With transition-state theory on optB88-vdW//r2SCAN+rVV10, we obtain for the reaction [C6H7N]* + HfCl4 → [C6H7N]·HfCl4* at a full inhibitor layer of aniline (bound by aniline → C6H6N* + H*; 1.7 per nm²) on bare amorphous HfO2 (1.19 nm² cell, gas at 10 Pa) (remark: not checked against measurements; an unconfirmed saddle; one patch of a glass that a learned potential made; with estimated vibrations) a Arrhenius activation energy of the reaction from the adsorbed state (250 °C) of 1.35 eV, a log10 of the rate constant of the reaction from the adsorbed state in s⁻¹ (250 °C) of 0.1, a log10 of the reverse rate constant in s⁻¹ (250 °C) of 5.6 and a log10 of the forward rate per site in s⁻¹, ignoring the reverse reaction (250 °C) of 0.1.